Computed values

Within r2SCAN+D3(BJ)-ATM, Hf1 S4 Sn1 (#10) is found to have an energy of mixing from HfS2 and SnS2 in the P-3m1 structure of 59.83 meV/atom.
Within r2SCAN+D3(BJ)-ATM, Hf3SnS8 (P-3m1) is found to have an energy of mixing from HfS2 and SnS2 in the P-3m1 structure of 45.96 meV/atom.